Simulation summary

PBEsol on r2SCAN+rVV10 geometries run on a shorted capacitor of polar (Pca21) Hf0.5Zr0.5O2 (001) between RuAl(110) electrodes, 8 cation planes thick, ordered alloy, CsCl-type RuAl strained to fit the film, abrupt single-domain model, polarization counted from cubic fluorite, with 1/2 O added for each outermost cation at its top interface (remark: not checked against measurements) finished: Δ[(φn,top + φn,bottom)/2] between polarization states (up − down) = -0.02 eV, energy difference between polarization states (up minus down) = -0.25 J m-2
r2SCAN+rVV10 run on shorted FeCAP made of (001)-oriented Pca21 Hf0.5Zr0.5O2 and W(110) electrodes, 8 cation planes thick, ordered alloy, bcc W strained to fit the film, abrupt single-domain model, polarization counted from cubic fluorite, with Mo in place of all the outermost cations and 1 O added for each outermost cation at its top interface (remark: not checked against measurements; sensitive to spin) finished: Δ[(φn,top + φn,bottom)/2] between polarization states (up − down) = -0.23 eV